Crystal & Space group & System & Method & Remark & Result \\
\hline
NiAl & Pm-3m & He trapped at a vacancy of Ni, He next to 8 Al and 6 Ni & PBEsol on rescaled r2SCAN geometries & not checked against measurements & binding energy E$_b$ between the vacancy and the He interstitial (zero-point vibrations omitted, positive if binding is favourable) 2.94 eV; E$_b$(He–vacancy) for interstitial He (positive = bound, incl. r²SCAN ZPE) 2.93 eV \\
near-interface V_Si in the HfO$_2$/SiO$_2$/Si(110) gate stack & - & interface 1: upper (110) face of Si next to SiO$_2$, distance into Si: 2.8 Å, site coordination: 4 Si & HSE06 & one site in one model & total spin magnetisation in charge state -1 1 μ_B; minimum silicon–silicon separation across the vacancy in the -1 charge state 2.47 Å; Hirshfeld spin on the main spin-bearing atom, Si, q = -1 0.18 μ_B \\
TiN(111) with a complete NH monolayer at the would-be N positions & - & C atom (in CH3O3S, which has no bond to the surface; bonded to 3 H and S) of reacted MeSO3H (split into CH3O3S (with no bond to the surface) and H (on N)), 1.08 nm⁻² coverage & r2SCAN+rVV10 & an idealized termination; other products may be lower & C–H bond length 1.09 Å; C–S bond length 1.77 Å; vertical position with respect to the top non-H surface atom prior to adsorption 4.8 Å \\
antipolar Pbca-HfO$_2$ with 6.25% of the host cations replaced by lanthanum and 6.25% by tantalum & - & polar-phase (001) in-plane lattice, ε$_∥$ = +2%, this phase in its lowest-energy epitaxial orientation, single quasirandom Hf$_{28}$La$_2$Ta$_2$O$_{64}$ supercell & HSE06 on r2SCAN+rVV10 geometries & not checked against measurements & calculated E$_{gap}$ (counting any defect levels) 5.09 eV \\